First-principles data

According to r2SCAN+rVV10 on rescaled PBEsol geometries, adsorbed atomic S on the (0001) surface of Ru (P63/mmc) (unreconstructed, with the B step (close-packed, with a triangular microfacet), on the vicinal (01-19) surface with terraces 10.5 Å wide on average, between A and B steps in turn, one S per 8.1 Å of step) (remark: this method missed its lab check) has an E_terrace − E_step (total energies at the most stable site of each kind, positive if the step is preferred) of 0.07 eV, a ΔE_step per unit step length (S, terrace → step) of -8 meV/Å, a log₁₀(θ_step/θ_terrace) for the most favorable step and terrace sites in the dilute Boltzmann limit at 25 °C of 1.1, a log₁₀(θ_step/θ_terrace) for the most favorable step and terrace sites in the dilute Boltzmann limit at 200 °C of 0.7 and a log₁₀(θ_step/θ_terrace) for the most favorable step and terrace sites in the dilute Boltzmann limit at 400 °C of 0.5.
According to PBEsol, the N adatom on the (111) surface of Rh (Fm-3m, cubic) ((332) vicinal, no reconstruction, step B (close-packed, triangular microfacet), 12.3 Å terraces, 1 N/8.0 Å of step) (remark: the same calculation in r2SCAN+rVV10 missed its lab check) has an E_terrace − E_step (total energies at the most stable site of each kind, positive if the step is preferred) of -0.06 eV, a ΔE_step per unit step length (N, terrace → step) of 8 meV/Å, a log₁₀(θ_step/θ_terrace) for the most favorable step and terrace sites in the dilute Boltzmann limit at 25 °C of -1.1, a log₁₀(θ_step/θ_terrace) for the most favorable step and terrace sites in the dilute Boltzmann limit at 200 °C of -0.7 and a log₁₀(θ_step/θ_terrace) for the most favorable step and terrace sites in the dilute Boltzmann limit at 400 °C of -0.5.